First-principles data

We ran HSE06 ΔSCF on r2SCAN+rVV10 geometries on a surface Zr atom (bonded to 6 O, and to O of the adsorbate; 1.3 Å below the adsorbate-free surface's top heavy atom) beside the adsorbed product of the step O-HfCl3* + H2O → O-HfCl2(OH)* + HCl (earlier: HfCl4 binds at O-H and loses Cl as HCl) on OH-terminated m-ZrO2(-111) (4.5 bridging OH nm⁻²) (at a coverage of 0.75/nm²) (remark: its lab check passed, but had no case like this; the product may have lower forms; less sure for a transition metal in a compound) and found that its core-level Zr 3d5/2 binding-energy shift (relative to the substrate's own line) is 0.11 eV.